According to r2SCAN on r2SCAN+rVV10 geometries, a surface Ru atom (bonded to 3 H and 9 Ru, and to Si of the adsorbate; 0.3 Å above the adsorbate-free surface's top heavy atom) beside reacted SiI4 (split into I3Si (on Ru) and I (on Ru)) on H_fcc/Ru(0001) at θ_H = 1 (surface concentration Γ = 0.99 nm⁻²) (remark: other products may be lower) has a Bader charge of Ru (ground state) of -0.01 e and a Bader charge of Ru (with the core hole, counting its charge) of -0.32 e.